{"formula": "SnTe3", "sg": "Cmcm", "xc": "r2SCAN+rVV10", "shortest Sn–Te bond length [Å]": 3.07, "shortest Te–Te bond length [Å]": 3.08}
{"formula": "Rh3Pd2Ga3", "sg": "Immm", "xc": "r2SCAN meta-GGA", "shortest Pd–Ga bond length [Å]": 2.48, "shortest Rh–Ga bond length [Å]": 2.54}
{"formula": "Tl2Zn3Cl8", "sg": "C2/m", "xc": "r2SCAN+rVV10", "shortest Zn–Cl bond length [Å]": 2.22, "shortest Tl–Cl bond length [Å]": 3.09}
{"formula": "CsMo(SO4)2", "sg": "P-3", "xc": "r2SCAN+U", "shortest S–O bond length [Å]": 1.45, "shortest Mo–O bond length [Å]": 2.12, "shortest Cs–O bond length [Å]": 3.12}
{"formula": "Ba2CaPtO6", "sg": "Fm-3m", "xc": "r2SCAN meta-GGA", "shortest Pt–O bond length [Å]": 1.94, "shortest Ca–O bond length [Å]": 2.24, "shortest Ba–O bond length [Å]": 2.96}
{"formula": "Sr3Ag2", "sg": "P4/mbm", "xc": "r2SCAN meta-GGA", "shortest Ag–Ag bond length [Å]": 2.90, "shortest Sr–Ag bond length [Å]": 3.42}
{"formula": "Sr2YPd3Sb4", "sg": "P-4m2", "xc": "r2SCAN+rVV10", "shortest Pd–Sb bond length [Å]": 2.69, "shortest Y–Sb bond length [Å]": 2.95, "shortest Sr–Sb bond length [Å]": 3.51}
{"formula": "MoRh2Pt", "sg": "Amm2", "xc": "r2SCAN meta-GGA", "shortest Mo–Rh bond length [Å]": 2.68, "shortest Rh–Pt bond length [Å]": 2.72}
{"formula": "TiPd12Al3", "sg": "P4/mmm", "xc": "r2SCAN meta-GGA", "shortest Pd–Al bond length [Å]": 2.70, "shortest Pd–Pd bond length [Å]": 2.74, "shortest Ti–Pd bond length [Å]": 2.74}
{"formula": "Nd2V2O4(SeO3)4·H2O", "sg": "C2/c", "xc": "r2SCAN meta-GGA", "shortest H–O bond length [Å]": 0.97, "shortest V–O bond length [Å]": 1.58, "shortest Se–O bond length [Å]": 1.68, "shortest Nd–O bond length [Å]": 2.44}
{"formula": "LaGaO3", "sg": "P4/mbm", "xc": "r2SCAN meta-GGA", "shortest Ga–O bond length [Å]": 1.96, "shortest La–O bond length [Å]": 2.53}
{"formula": "YAgTeSe", "sg": "Cmm2", "xc": "r2SCAN+rVV10", "shortest Ag–Se bond length [Å]": 2.81, "shortest Ag–Te bond length [Å]": 2.81, "shortest Y–Se bond length [Å]": 2.84}
{"formula": "Ca3Ge", "sg": "P2_1/m", "xc": "r2SCAN meta-GGA", "shortest Ca–Ge bond length [Å]": 3.03}
{"formula": "Rb3K2NaBr6", "sg": "C2/m", "xc": "r2SCAN+rVV10", "shortest Na–Br bond length [Å]": 3.09, "shortest K–Br bond length [Å]": 3.25, "shortest Rb–Br bond length [Å]": 3.35}
{"formula": "TiRhIrIn", "sg": "I-4m2", "xc": "r2SCAN meta-GGA", "shortest Rh–In bond length [Å]": 2.74, "shortest Ti–Ir bond length [Å]": 2.74, "shortest Ti–Rh bond length [Å]": 2.74}
{"formula": "La2Pd6SiB", "sg": "R-3m", "xc": "r2SCAN meta-GGA", "shortest Pd–B bond length [Å]": 2.10, "shortest Pd–Si bond length [Å]": 2.51, "shortest La–Pd bond length [Å]": 3.01}